DFT results

the reaction Al(CH3CH(CH2)CH3)3F* → Al(CH3CH(CH2)CH3)2F* + CH3CH(CH2)CH3* on Al-terminated RuAl(100) was studied in RPBE//rev-vdW-DF2 (remark: only an estimate, as no saddle converged), where its Ea from the adsorbed reactant equals 0.67 eV.

Within optB88-vdW//rev-vdW-DF2, the reaction Mo((CH3)3CN)(N(CH3)2)* → Mo((CH3)3CN)* + N(CH3)2* on Mo(111) (remark: the same calculation in rev-vdW-DF2 missed its lab check) is found to have an Ea from the adsorbed reactant of 0.75 eV.

the reaction CHCHCH* → C2H2* + CH* on Cu(111) was studied in r2SCAN+rVV10//rev-vdW-DF2 (remark: the same calculation in rev-vdW-DF2 missed its lab check), where its Ea from the adsorbed reactant equals 1.67 eV.

Within optB88-vdW//rev-vdW-DF2, CH3CHC(O)CHC* dissociation to CH3CC(O)CHC* + H* at the (0001) surface of ruthenium (remark: the same calculation in rev-vdW-DF2 missed its lab check) is found to have an Ea from the adsorbed reactant of 0.86 eV.

Within RPBE//rev-vdW-DF2, on Rh(111), the step Rh(cyclo-CH2CH2CHCHCH2CHCHCH)(a) → Rh(a) + cyclo-CH2CH2CHCHCH2CHCHCH(a) (remark: a much lower path may exist; DFT didn't follow the whole path) is found to have an Ea from the adsorbed reactant of 1.96 eV.

Within r2SCAN+rVV10//rev-vdW-DF2, the reaction Mo(NH3)F6* → Mo(NH2)F6* + H* on Mo/N-terminated β-Mo2N(001) (remark: the same calculation in rev-vdW-DF2 missed its lab check; may include the slab's own magnetism; the barrier may be too low, as DFT didn't follow the whole path) is found to have an Ea from the adsorbed reactant of 2.04 eV.

the reaction AlH(EtCp)* → AlH* + (EtCp)* on Al/Ni-terminated NiAl(110) was studied in r2SCAN+rVV10//rev-vdW-DF2 (remark: the same calculation in rev-vdW-DF2 missed its lab check), where its Ea from the adsorbed reactant equals 1.77 eV.

Within RPBE//rev-vdW-DF2, the reaction Ni(iPr-dad)* → Ni(CH3CH(CH3)NCHCHNC(CH3)CH3)* + H* on Ni/Si-terminated NiSi(111) (iPr-dad: 1,4-diisopropyl-1,4-diazabutadiene) (remark: the barrier may be far too high, as the path may not begin at the reactant's lowest pose) is found to have an Ea from the adsorbed reactant of 0.98 eV.

Within optB88-vdW//rev-vdW-DF2, the reaction H2* → 2 H* on Ir(111) precovered with 1.2 (EtCp) per nm² (1.61 nm² cell) (remark: the same calculation in rev-vdW-DF2 missed its lab check on clean surfaces' barriers; the saddle is mainly another motion than the bond's breaking) is found to have an Ea from the adsorbed reactant of 0.16 eV, an activation energy of the reverse reaction from the separately adsorbed products of 0.60 eV and an Ea,app (from the gas-phase reactant) of 0.05 eV.

Within optB88-vdW//rev-vdW-DF2, *CH2NCH → *CH2NC + *H on NiSi2(111) (Si-terminated) (remark: the same calculation in rev-vdW-DF2 missed its lab check; the surface itself rearranges) is found to have an Ea from the adsorbed reactant of 1.29 eV.

Within rev-vdW-DF2, the reaction SiCl2CH3* → CH3* + SiCl2* on Si-terminated C49-TiSi2(021) (axes a < c < b) (remark: this method missed its lab check) is found to have an Ea from the adsorbed reactant of 1.26 eV.

cyclo[CCCHCHCHCHCHCH]* → CHCHCHCHCCCHCH* on Si-terminated IrSi(011) (b < a < c) was studied in rev-vdW-DF2 (remark: this method missed its lab check), where its Ea from the adsorbed reactant equals 1.37 eV.

Within r2SCAN+rVV10//rev-vdW-DF2, the reaction cyclo[CH(SiI)CHCHCHCH]* → (Cp)* + SiI* on Si-terminated hexagonal MoSi2(10-11) (remark: the same calculation in rev-vdW-DF2 missed its lab check; the surface itself rearranges) is found to have an Ea from the adsorbed reactant of 1.10 eV.

Within rev-vdW-DF2, CH2CH* dissociation to C2H2* + H* on the IrAl(110) surface exposing both Al and Ir (remark: this method missed its lab check) is found to have an Ea from the adsorbed reactant of 0.52 eV.

Within r2SCAN+rVV10//rev-vdW-DF2, *C2H5 → *CH3CH + *H on Mo3Si(110) (Si-terminated) (remark: the same calculation in rev-vdW-DF2 missed its lab check) is found to have an Ea from the adsorbed reactant of 0.93 eV.

the reaction Al(CH3CH(CH2)CH3)F2* → AlF2* + CH3CH(CH2)CH3* on Al/Rh-terminated RhAl(110) was studied in rev-vdW-DF2 (remark: this method missed its lab check), where its Ea from the adsorbed reactant equals 0.39 eV and its Ea,app (from the gas-phase reactant) equals -1.62 eV.